First-principles data

## SrIrZn [P-6m2]
r²SCAN results
basal-plane resistivity scaling figure of merit (ρ_0λ): 14.24 10⁻¹⁶ Ω m²
ρλ product along [001]: 44.75 10⁻¹⁶ Ω m²

## cubic rhenium trioxide [Pm-3m], ε_[111] = +1%, uniaxial
r²SCAN results
basal-plane resistivity scaling figure of merit (ρ_0λ): 13.15 10⁻¹⁶ Ω m²
ρλ product along [001]: 12.81 10⁻¹⁶ Ω m²
E(ε) − E(0): 0.844 meV/atom
stress along the uniaxial loading direction (positive for tension): 2.061 GPa

## C11b Zr2Pd
r²SCAN results
basal-plane resistivity scaling figure of merit (ρ_0λ): 12.37 10⁻¹⁶ Ω m²
ρλ product along [001]: 13.99 10⁻¹⁶ Ω m²

## YB [R-3m]
r²SCAN results
basal-plane resistivity scaling figure of merit (ρ_0λ): 9.203 10⁻¹⁶ Ω m²
ρλ product along [001]: 18.95 10⁻¹⁶ Ω m²

## NbCuIn2 [P4/mmm]
r²SCAN results
basal-plane resistivity scaling figure of merit (ρ_0λ): 20.88 10⁻¹⁶ Ω m²
ρλ product along [001]: 20.66 10⁻¹⁶ Ω m²

## Ta2CB [P-6m2]
r2SCAN+D3(BJ) results
basal-plane resistivity scaling figure of merit (ρ_0λ): 30.40 10⁻¹⁶ Ω m²
ρλ product along [001]: 9.802 10⁻¹⁶ Ω m²

## TiVAl2 [P4/mmm]
GGA-PBEsol results
basal-plane resistivity scaling figure of merit (ρ_0λ): 10.70 10⁻¹⁶ Ω m²
ρλ product along [001]: 10.12 10⁻¹⁶ Ω m²

## Y2Ir3Ga [R-3m]
GGA-PBEsol results
basal-plane resistivity scaling figure of merit (ρ_0λ): 20.20 10⁻¹⁶ Ω m²
ρλ product along [001]: 9.978 10⁻¹⁶ Ω m²
ν_VRH: 0.329
longitudinal sound velocity v_l (polycrystalline): 4.570 km/s
transverse acoustic velocity v_T in polycrystalline form: 2.309 km/s
Debye temperature from elastic wave velocities: 296.8 K

## WO2 [Fm-3m], +1% biaxial strain in the (001) plane
GGA-PBEsol results
basal-plane resistivity scaling figure of merit (ρ_0λ): 6.447 10⁻¹⁶ Ω m²
ρλ product along [001]: 5.252 10⁻¹⁶ Ω m²
E(ε) − E(0): 0.899 meV/atom
avg. in-plane stress (+ = tension): 2.119 GPa

## MoAs (molybdenum monoarsenide) [P-6m2]
optB86b-vdW results
basal-plane resistivity scaling figure of merit (ρ_0λ): 13.87 10⁻¹⁶ Ω m²
ρλ product along [001]: 10.50 10⁻¹⁶ Ω m²

## SiP [I4mm]
GGA-PBEsol results
basal-plane resistivity scaling figure of merit (ρ_0λ): 7.387 10⁻¹⁶ Ω m²
ρλ product along [001]: 52.36 10⁻¹⁶ Ω m²

## Cu2InGa [P4/mmm], fixed Ir2InGa cell
GGA-PBEsol results
basal-plane resistivity scaling figure of merit (ρ_0λ): 8.161 10⁻¹⁶ Ω m²
ρλ product along [001]: 6.475 10⁻¹⁶ Ω m²